First-principles data

At the r2SCAN level, Ti substituting for Al at the coincidence interface of Al3Sc(111) with O-terminated α-quartz SiO2(0001) (one solute atom per 0.87 nm², matched at 3:4 surface cells, rotated by 30°, SiO2 strained by 1.7% and 1.7%) (remark: this method missed its lab check; an idealized interface, with no sites tried inside the SiO2; the partner has distorted; a lower structure may exist; the conductor would break within itself first; the fracture surfaces are metastable; the bare oxygen-rich face may have a lower form) shows a Rice-Wang change in work of separation per solute atom, solute on the Al₃Sc fracture surface (negative if embrittling) of 0.44 eV and a change in work of separation per unit area, solute on the Al₃Sc fracture surface of 0.08 J m⁻².